formula & symmetry & system & theory & remark & result & measured \\
\hline
SrScGa & P4/nmm & - & r2SCAN & - & volume 28.7 Å³ per atom & - \\
RuNi₂Cu & P6̄m2 & -0.75% uniaxial strain along [1-100] & r2SCAN & - & computed band gap 0.00 eV & - \\
CaPdF₆ & Fm3̄m & +3% biaxial strain in the (111) plane, other dimensions held & PBEsol & - & lowest optical phonon at the zone centre (negative if imaginary) 36.32 cm⁻¹; mean electronic relative permittivity 2.307; long-wavelength refractive index (mean over directions) 1.519; birefringence (extraordinary less ordinary index) -0.005 & - \\
ordered Sn₀.₂₅Si₀.₇₅ & P3m1 & -3% uniaxial strain along [0001] & r2SCAN & - & volume 23.0 Å³ per atom & - \\
AlZr₃Ti₂ & P4/mmm & - & r2SCAN+SOC & - & density of states within about 0.2 eV of the Fermi level 1.249 states/eV per atom & - \\
Ga₂Sc₂AlN₅ & R3m & - & HSE06 & - & computed smallest direct gap 2.584 eV; hole mass (harmonic mean over directions) 0.686 m_e & - \\
Fe2CoIr6 & P-31m & +4.5% biaxial strain in the (0001) plane & HSE06 & doubtful: the cell isn't fully relaxed & computed band gap 0.00 eV & - \\
ordered In₀.₄Al₀.₆As & I4̄m2 & at 4 GPa & PBEsol & - & lowest optical phonon at the zone centre (negative if imaginary) 43.43 cm⁻¹ & - \\
vacancy-ordered double perovskite Cs₂TeI₆ & - & - & OFR2 & - & volume 43.7 Å³ per atom & - \\
Ba4Pt2ZnCuSb4 & Imm2 & -2% uniaxial strain along [001] & r2SCAN & - & volume 29.8 Å³ per atom & - \\
Sc₂CuGa & P4/mmm & - & PBEsol & - & energy of formation -0.47 eV per atom & - \\
wurtzite GaN & P63mc & -1.2% uniaxial strain along [1-100] & PBEsol on HSE06 bands with spin–orbit coupling & - & electron mobility at 300 K (mean over directions) 1765 cm²/(V s); electron mobility at 300 K (along the stress) 1766 cm²/(V s); electron mobility at 300 K (across the stress, on average) 1765 cm²/(V s); hole mobility at 300 K (mean over directions) 107.0 cm²/(V s); hole mobility at 300 K (along the stress) 206.7 cm²/(V s); hole mobility at 300 K (across the stress, on average) 57.05 cm²/(V s) & unstrained GaN (wurtzite, P63mc): electron mobility = 0.1 m²/(V s) (300 K), hole mobility = 30 cm²/(V s) (300 K) \\